Calculations on SrCaIr2O6 (Amm2) with DFT (PBE) yield a heat of formation of -1.6 eV atom⁻¹. Calculations on a (001) film of In (about 9 Å thick, with Al for the outermost In) with DFT (PBE) (remark: doubtful) yield a DOS within ~0.2 eV of E_F of 0.363 states/eV per atom. Calculations on In8As3PSb4 (P3m1) with PET-OMAD-S (machine-learned potential) yield a heat of formation of -0.1 eV atom⁻¹. Calculations on YTaC2 (R-3m) with DFT (PBE) (remark: doubtful: it includes the strain energy of another functional's geometry) yield a heat of formation of -0.6 eV atom⁻¹. With vdW-DF-C09, we obtain for a neutral carbon interstitial in MoTe2 (No. 11) (24-atom supercell, referenced to the pure elements) (remark: doubtful: it includes the strain energy of another functional's geometry) a defect formation energy of 2.2 eV. Calculations on ZnCd2Ga2GeO8 (No. 8) with PBE+D3(BJ) (remark: doubtful) yield a hole effective mass m_h* harmonically averaged over directions of 2.828 m₀. With r2SCAN meta-GGA, we obtain for a (110)-oriented HfSi2C3 surface (No. 36) (5.0 Å thick film) a theoretical band gap E_g of 1.3 eV. Calculations on a neutral zirconium-on-hafnium antisite in ordered Hf0.5Zr0.5N (No. 141) (32-atom supercell) with DFT (PBEsol) yield a mean radial shift ⟨Δr⟩ of the defect's first neighbours (negative if inward) of 0.034 angstrom and a maximum host-atom displacement of 0.036 angstrom. With DFT (PBEsol), we obtain for the (0001) surface of Fe2O3 (R-3c) (6.6 Å film) a specific surface energy of 1.4 J/m^2. In the lab, Fe2O3 (haematite, R-3c) shows a mean surface energy of 1.357 J/m² (surface free energy in vacuo). With DFT (PBE), we obtain for a (010)-oriented RbAgHfTe3 surface (No. 11) (12.5 Å thick film) a specific surface energy of 0.3 J/m^2. Calculations on a (010)-oriented C54 TiSi2 surface (No. 70) (10.2 Å thick film) with DFT-LDA yield a specific surface energy of 2.3 J/m^2. With DFT (PBE), we obtain for substitutional germanium on the aluminum site (site 2 of 4) in TiTaAl4 (No. 74) (1 in every 16 substituted) an a-axis lattice constant of 3.954 angstrom, a unit-cell parameter b of 3.968 angstrom, a c of 24.60 angstrom, a mean dopant–neighbour distance over the 12 closest atoms of 2.824 angstrom and a lattice volume change on a per-atom basis of 0.054 %. With r2SCAN+D3(BJ), we obtain for a sheet of beta-InSe (2L) an E_vac − E_VBM of 5.9 eV. Calculations on a (110)-oriented FeCoNiAl surface (No. 99) (8.1 Å thick film) with DFT (PBEsol) yield an average nearest-neighbor distance of 2.389 angstrom, a vertical distance between the film's topmost and bottommost nuclei of 6.427 angstrom and a minimum distance between any two atoms of 2.299 angstrom. With DFT (PBE), we obtain for YAlO3 (No. 167) a hole effective mass m_h* harmonically averaged over directions of 0.955 m₀. Calculations on AlIn3S6 (R3) with DFT (PBEsol) yield a density of 4.538 g/cm³, an average nearest-neighbor distance of 2.464 angstrom, an a-axis lattice constant of 6.436 angstrom, a c of 17.25 angstrom, an avg. distance from Al to its 6 NNs of 2.433 angstrom and an avg. distance from In to its 6 NNs of 2.622 angstrom.